First-principles data

formula	system	functional	remark	result
COOH(ads) → COH(ads) + O(ads) on the Ru(0001) surface	-	rev-vdW-DF2	this method missed its lab check	activation barrier relative to the adsorbed reactant 1.15 eV
the reaction cyclo[CH2CH2CH2CHCH]* → cyclo[CH2CH2CHCHCH]* + H* on Mo/Si-terminated tetragonal MoSi2(110)	-	r²SCAN+rVV10//rev-vdW-DF2	the same calculation in rev-vdW-DF2 missed its lab check	activation barrier relative to the adsorbed reactant 0.67 eV; transition-state energy relative to the gas-phase reactant -0.66 eV
Mo(CH2CHCHCH2)2(CH2CHCCH2)(a) → Mo(CH2CHCHCH2)2(a) + CH2CHCCH2(a) on the molybdenum (110) surface	-	RPBE//rev-vdW-DF2	only an estimate, as no saddle converged; further bonds break past the saddle	activation barrier relative to the adsorbed reactant 0.45 eV
Mo(HF)(NH)F5* dissociation to Mo(NH)F5* + HF* on β-Mo2N(001) (Mo/N termination)	-	optB88-vdW//rev-vdW-DF2	the same calculation in rev-vdW-DF2 missed its lab check; a bond is so stretched that an adsorbate may be little more than its pieces; only an estimate, as no saddle converged; the top lies below the separated reactants or products	activation barrier relative to the adsorbed reactant -0.01 eV
formation of 2 CCC* from open-chain C6* on CoSi2(111) with Si termination	chain-C6: a chain of bare carbon atoms	RPBE//rev-vdW-DF2	the surface itself rearranges; a much lower path may exist	activation barrier relative to the adsorbed reactant 2.10 eV
TiSi2(131) surface step SiBrI2(ad) → SiI2(ad) + Br(ad) (Strukturbericht C54, Si/Ti-terminated, cell edges a < b < c)	-	r²SCAN+rVV10//rev-vdW-DF2	the same calculation in rev-vdW-DF2 missed its lab check	activation barrier relative to the adsorbed reactant 0.18 eV
reaction NiCl* → Ni* + Cl* on Al/Ni-terminated NiAl(110) precovered with 7.5 Al(CH3) per nm²	supercell area of 0.94 nm²	optB88-vdW//rev-vdW-DF2	the same calculation in rev-vdW-DF2 missed its lab check on clean surfaces' barriers; the layer rearranges into a higher form than its reference, and a lower one may exist; an adsorbed state may be short-lived; the barrier may be too high, as the path starts above the reactants' lowest state; a reactant or product has no intact minimum	activation barrier relative to the adsorbed reactant 0.69 eV
reaction RhCp(CO)2* → Rh(cyclo[CCHCHCHCH])(CO)2* + H* on Rh(111) precovered with 12.7 H per nm²	supercell area of 1.57 nm²	rev-vdW-DF2	this method missed its lab check on clean surfaces' barriers	activation barrier relative to the adsorbed reactant 1.29 eV; transition-state energy relative to the gas-phase reactant -1.29 eV; transition-state energy relative to that on the clean surface, both referenced to the gas phase 1.35 eV